{"formula": "vanadium tungsten silicide V3W3Si2", "sg": "No. 155", "xc": "DFT-r2SCAN", "bulk modulus [GPa]": 256}
{"formula": "RbK2TbV2O8", "sg": "P-3m1", "case": "(01-12) surface", "xc": "DFT-r2SCAN", "surface energy [J/m²]": 0.54}
{"formula": "BaAuBi", "sg": "P-6m2", "xc": "Meep, on r2SCAN+rVV10", "wire-grid extinction ratio at 365 nm [dB]": 28.2, "wire-grid transmittance at 365 nm [%]": 65}
{"formula": "β-FeSi2", "xc": "DFT-HSE06", "lattice thermal conductivity along a at 300 K by the Boltzmann equation in HSE06 [W/(m K)]": 28.44, "lattice thermal conductivity along b at 300 K by the Boltzmann equation in HSE06 [W/(m K)]": 29.84, "lattice thermal conductivity along c at 300 K by the Boltzmann equation in HSE06 [W/(m K)]": 28.82, "free path beyond which half of the heat is carried at 300 K by the Boltzmann equation in HSE06 [nm]": 57.2, "mean lattice thermal conductivity with one isotope of each element at 300 K by the Boltzmann equation in HSE06 [W/(m K)]": 30.00, "share of the heat-carrying phonons' scattering that is by four-phonon collisions at 300 K by the Boltzmann equation in HSE06 [%]": 2.7, "experimental value": "thermal conductivity = 12.2 W/(m K) (polycrystal, 293 K), thermal conductivity = 11.7 W/(m K) (298 K)"}
{"formula": "luzonite-type In0.25Ga0.75P", "sg": "No. 215", "xc": "DFT-r2SCAN", "electron-phonon coupling λ with 0.1 holes per atom in r2SCAN": 0.30, "logarithmic mean energy of the phonons that couple with 0.1 holes per atom in r2SCAN [meV]": 19.7, "superconducting temperature by anisotropic theory with 0.1 holes per atom in r2SCAN [K]": 0.0, "superconducting temperature with 0.1 holes per atom in r2SCAN [K]": 0.0}
{"formula": "Hf3PSe3", "sg": "Pm-3m", "xc": "Meep, on r2SCAN+rVV10", "wire-grid extinction ratio at 193 nm [dB]": 27.6, "wire-grid transmittance at 193 nm [%]": 28}
{"formula": "strontium indium germanide Sr4In3Ge", "sg": "No. 25", "xc": "DFT-r2SCAN", "shear modulus [GPa]": 21, "Young's modulus [GPa]": 52}
{"formula": "mercury zinc telluride HgZn2Te3", "sg": "No. 9", "case": "temperature: 300", "xc": "DFT-PBEsol", "lattice thermal conductivity in its best direction at 300 K by the Boltzmann equation in PBEsol [W/(m K)]": 2.43, "mean lattice thermal conductivity with one isotope of each element at 300 K by the Boltzmann equation in PBEsol [W/(m K)]": 2.25, "share of the heat-carrying phonons' scattering that is by four-phonon collisions at 300 K by the Boltzmann equation in PBEsol [%]": 23.2, "free path beyond which half of the heat is carried at 300 K by the Boltzmann equation in PBEsol [nm]": 151.0, "lattice thermal conductivity along a at 300 K by the Boltzmann equation in PBEsol [W/(m K)]": 2.40, "lattice thermal conductivity along b at 300 K by the Boltzmann equation in PBEsol [W/(m K)]": 1.96}
{"formula": "Mg3SeS2", "sg": "No. 164", "case": "temperature: 900, bands: hse06, carriers: holes, doping: 19", "xc": "phonons at Γ and the response to a field (r2SCAN)", "static permittivity, as AMSET was given it": 15.2, "polar phonon's effective energy [meV]": 46}
{"formula": "lanthanum tantalum oxide LaTa4O12", "sg": "No. 229", "xc": "DFT-r2SCAN", "calculated band gap [eV]": 0.00}
{"formula": "CaAgVO4", "sg": "Pnma", "xc": "DFT-r2SCAN", "bulk modulus [GPa]": 92}
{"formula": "cadmium phosphide CdP4", "sg": "No. 14", "xc": "derived from AMSET without the carriers' screening of phonons (r2SCAN's bands fitted to HSE06's, with spin-orbit coupling), and from the phonons' Boltzmann equation (r2SCAN+rVV10)", "peak figure of merit with holes at 600 K for the lattice scaled from 300 K": 0.502}